Calculated properties

HSE06 on r2SCAN geometries run on non-crystalline InGaZnO4, O atom (bonded to 2 In, 1 Ga and 1 Zn; 2.82 Å from the defect) at an O vacancy (charge +2; the missing O was bonded to 2 Ga and 1 Zn; nearest metals Zn at 1.6 Å, Ga at 2.3 Å, Ga at 2.3 Å, Ga at 2.6 Å and Ga at 3.2 Å) (remark: such values missed their lab check; a learned potential made the glass) finished: quadrupole coupling C_Q of ¹⁷O = 1.31 MHz